First-principles data

LDA (VWN) predicts that Au5 Ge1 in C2/m has a density of states within about 0.2 eV of the Fermi level of 0.336 states/eV per atom.
rSCAN gives Ge1 Ir2 Zn1 in Fm-3m a density of states within about 0.2 eV of the Fermi level of 0.375 states/eV per atom and a mean Fermi velocity of 3.605 10⁵ m/s.
AM05 gives Al4 Ca1 Mg1 in F-43m a density of states within about 0.2 eV of the Fermi level of 0.441 states/eV per atom.
HISS+SOC gives Cu1 Hf3 Ru2 in P4/mmm a density of states within about 0.2 eV of the Fermi level of 0.337 states/eV per atom.
vdW-DF-cx predicts that LaRh2In2B in P4/mmm has a density of states within about 0.2 eV of the Fermi level of 0.919 states/eV per atom.
r2SCAN-L gives Ag1 Al3 Cu1 Pt1 in Pmm2 a density of states within about 0.2 eV of the Fermi level of 0.389 states/eV per atom.
HSE06 gives Cu1 Pd2 Sn4 in R-3m ((10-10) biaxial strain, ε = -1.6%) a density of states within about 0.2 eV of the Fermi level of 0.297 states/eV per atom, an energy relative to the unstrained cell of 3.962 meV/atom and a mean in-plane stress, positive in tension of -1.793 GPa.
HSE12s+SOC gives Mo1 Nb1 Ti2 in Fm-3m a density of states within about 0.2 eV of the Fermi level of 1.646 states/eV per atom and a mean Fermi velocity of 4.196 10⁵ m/s.
PBEsol gives Sr2PdPtCd6 in Amm2 (remark: doubtful) a density of states within about 0.2 eV of the Fermi level of 0.513 states/eV per atom.
HSE06 predicts that MgTi2Pt2 in Immm (on the lattice of MgSc2Pt2) has a density of states within about 0.2 eV of the Fermi level of 0.496 states/eV per atom, a spin polarisation near the Fermi level of -12.56 % and a largest spin moment on one atom of 1.029 μB.
TM predicts that Mo3 Nb3 Pt2 in R32 (remark: doubtful: the average over energy may be far from the value at the Fermi level itself, and can even change the other way) has a density of states within about 0.2 eV of the Fermi level of 1.222 states/eV per atom.
PBEsol gives C1 La1 Ru2 Zn2 in P4/mmm a density of states within about 0.2 eV of the Fermi level of 0.519 states/eV per atom, a shear modulus (Hill average) of 94.24 GPa, a Young's modulus (Hill average) of 237.3 GPa, an elastic constant C11 of 358.1 GPa, an elastic constant C12 of 104.7 GPa and an elastic constant C13 of 85.11 GPa.
SCAN gives Sn3Pb3Si2 in P3m1 a density of states within about 0.2 eV of the Fermi level of 0.205 states/eV per atom.
HSEsol predicts that La2AgSn in Fm-3m has a density of states within about 0.2 eV of the Fermi level of 0.745 states/eV per atom and a mean Fermi velocity of 2.823 10⁵ m/s.
PBEsol predicts that Be1 H1 Mg1 Sb1 in P3m1 has a density of states within about 0.2 eV of the Fermi level of 0.130 states/eV per atom, a shear modulus (Hill average) of 25.41 GPa, a Young's modulus (Hill average) of 66.66 GPa, an elastic constant C11 of 101.8 GPa, an elastic constant C12 of 61.48 GPa and an elastic constant C13 of 28.53 GPa.
LAK predicts that Cr1 Ge2 in I4/mmm has a density of states within about 0.2 eV of the Fermi level of 0.116 states/eV per atom.
HSE06 gives Lu2Co2Al in Immm a density of states within about 0.2 eV of the Fermi level of 0.360 states/eV per atom.
PBEsol gives N3 Y1 Zr2 in I4/mmm ((001) biaxial strain, ε = +0.5%) a density of states within about 0.2 eV of the Fermi level of 0.270 states/eV per atom, an energy relative to the unstrained cell of 1.047 meV/atom and a mean in-plane stress, positive in tension of 2.671 GPa.
PBEsol predicts that N4 Ta1 Y3 in Cmmm (at the lattice parameters of Sc3TaN4) has a density of states within about 0.2 eV of the Fermi level of 0.190 states/eV per atom.
HSE06 gives B1 Ni1 in Cmcm (shear strain of +6.75% between the [100] and [010] directions) a density of states within about 0.2 eV of the Fermi level of 0.194 states/eV per atom, a mean Fermi velocity of 6.739 10⁵ m/s, an energy relative to the unstrained cell of 16.28 meV/atom and a shear stress of 9.875 GPa.
r2SCAN+SOC predicts that C5 Mo2 Si3 in R3m has a density of states within about 0.2 eV of the Fermi level of 0.358 states/eV per atom.
HSE03 predicts that Cr2 Fe1 S4 in C2/m (3 GPa) has a density of states within about 0.2 eV of the Fermi level of 0.263 states/eV per atom.
v2-sregTM gives LaNi2P2 in I4/mmm (+2% biaxial strain in the (001) plane, other dimensions held) a density of states within about 0.2 eV of the Fermi level of 0.442 states/eV per atom.
GAM gives Ag1 Cd1 Ti1 Zn1 in P4mm a density of states within about 0.2 eV of the Fermi level of 0.782 states/eV per atom and a mean Fermi velocity of 3.601 10⁵ m/s.
LAK gives Ti4GaPb in P-6m2 a density of states within about 0.2 eV of the Fermi level of 0.846 states/eV per atom.
PBEsol+D3(BJ) predicts that Ag1 B1 Cu1 Ga1 O4 in I-4 has a density of states within about 0.2 eV of the Fermi level of 0.505 states/eV per atom.
optPBE-vdW gives RhPt5 in C2/m (+3.6% uniaxial strain along [100], other dimensions held) a density of states within about 0.2 eV of the Fermi level of 2.102 states/eV per atom, an energy relative to the unstrained cell of 18.21 meV/atom and a uniaxial stress, positive in tension of 9.780 GPa.
OFR2 predicts that L21 MgNi2Sb has a density of states within about 0.2 eV of the Fermi level of 0.414 states/eV per atom and a mean Fermi velocity of 6.323 10⁵ m/s.
HSE06 gives Ag1 Hg1 Mg2 Zn2 in C2/m ((001) biaxial strain, ε = +1.5%) a density of states within about 0.2 eV of the Fermi level of 0.236 states/eV per atom and a mean in-plane stress, positive in tension of 2.068 GPa.
LDA (VWN) gives Bi1 Ca2 Hg1 N1 in P4/mmm a density of states within about 0.2 eV of the Fermi level of 0.306 states/eV per atom.
r2SCAN predicts that Ba2 N1 Pt1 Zn1 in P4/mmm has a density of states within about 0.2 eV of the Fermi level of 0.716 states/eV per atom.
BEEF-vdW predicts that DyCu4In in F-43m has a density of states within about 0.2 eV of the Fermi level of 1.527 states/eV per atom and a spin polarisation near the Fermi level of -79.98 %.